PBE+D3(BJ) gives hexagonal HfSTe (P63mc) a ΔE_f of -1.1 eV atom⁻¹.
PBE+U predicts that calcite-type FeBO3 (R-3c) has a ΔE_f of -2.3 eV atom⁻¹.
PBE+U gives monoclinic Pb2CoV2O8 (P21/m) a ΔE_f of -2.0 eV atom⁻¹.
DFT (r2SCAN) gives Sr2ZrTiO6 (P4/mmm) a ΔE_f of -3.5 eV atom⁻¹.